First-principles data

[r2SCAN] Al2LaPt2 [I4/mmm]: net spin moment = 0.00 Bohr magnetons per atom
[r²SCAN+rVV10] LaCd3P3 [P63/mmc]: net spin moment = 0.00 Bohr magnetons per atom
[r²SCAN+rVV10] PaC [Cmcm]: net spin moment = 0.00 Bohr magnetons per atom
[r²SCAN+rVV10] As2Cs3Lu [Immm]: net spin moment = 0.00 Bohr magnetons per atom
[r2SCAN] PbPd2Tm5 [I4/mcm] (remark: 4f moments left out): net spin moment = 0.00 Bohr magnetons per atom
[PBE] WZr [Pm-3m]: net spin moment = 0.00 Bohr magnetons per atom
[r2SCAN] CsHLaSn [Cmcm]: net spin moment = 0.00 Bohr magnetons per atom
[r²SCAN+rVV10] PtZr [Pmma]: net spin moment = 0.00 Bohr magnetons per atom
[vdW-DF3-opt2] B2CdO6Pb2 [P-3]: net spin moment = 0.00 Bohr magnetons per atom
[PBEsol] Bi2KO6Sr [Pmc21]: net spin moment = 0.00 Bohr magnetons per atom
[r2SCAN] AuSbY [F-43m]: net spin moment = 0.00 Bohr magnetons per atom
[r2SCAN] IrB3S3 [Cm]: net spin moment = 0.00 Bohr magnetons per atom
[r2SCAN] alpha-ClCs: net spin moment = 0.00 Bohr magnetons per atom
[r2SCAN] AlO4Sb [Cmmm]: net spin moment = 0.00 Bohr magnetons per atom
[r2SCAN] monoclinic Ga2S3: net spin moment = 0.00 Bohr magnetons per atom
[r²SCAN+rVV10] Cl6Na2Sn [R3]: net spin moment = 0.00 Bohr magnetons per atom
[r2SCAN] wurtzite BP [P63mc]: net spin moment = 0.00 Bohr magnetons per atom
[PBE] BaBe2Ge2 [I4/mmm]: net spin moment = 0.00 Bohr magnetons per atom
[r²SCAN+rVV10] Al3Ga2Ge3Te4 [P-3m1]: net spin moment = 0.00 Bohr magnetons per atom
[r2SCAN] Cr2SeTe [P4/mmm]: net spin moment = 2.00 Bohr magnetons per atom
[r2SCAN] Ga3LaPd2 [P6/mmm]: net spin moment = 0.00 Bohr magnetons per atom
[r2SCAN] InNi6Sb [P4/mmm] (remark: the magnetic order is undecided): net spin moment = 0.07 Bohr magnetons per atom
[r²SCAN+rVV10] Fe2PdSb2Te4 [P21/c]: net spin moment = 0.00 Bohr magnetons per atom
[r²SCAN+rVV10] NiTi2Te4 [C2/m]: net spin moment = 0.00 Bohr magnetons per atom
[PBEsol] As5GeReW3 [Cm]: net spin moment = 0.00 Bohr magnetons per atom
[HSE06+D3] HgGa2S4 [I-4]: net spin moment = 0.00 Bohr magnetons per atom
[r2SCAN] 3R-AgCoO2: net spin moment = 0.00 Bohr magnetons per atom
[PBE] LaN2Th [R-3m]: net spin moment = 0.00 Bohr magnetons per atom
[r2SCAN] K6Zn2O5 [P42/mnm]: net spin moment = 0.00 Bohr magnetons per atom
[r2SCAN] CaYAlO4 [I4mm]: net spin moment = 0.00 Bohr magnetons per atom
[r²SCAN+rVV10] BaTh4N5 [P4/nmm]: net spin moment = 0.00 Bohr magnetons per atom
[PBE] BaNi [P63/mmc]: net spin moment = 0.00 Bohr magnetons per atom